First-principles data

orpiment (diarsenic trisulfide) was studied in r²SCAN+rVV10, where its barrier height for layer gliding equals 5.50 meV/Å^2 and its sliding energy barrier (higher value if there are two interlayer gaps) equals 5.50 meV/Å^2. InSbTe3 [Cmc21] was studied in r²SCAN+rVV10, where its barrier height for layer gliding equals 2.72 meV/Å^2 and its sliding energy barrier (higher value if there are two interlayer gaps) equals 2.72 meV/Å^2.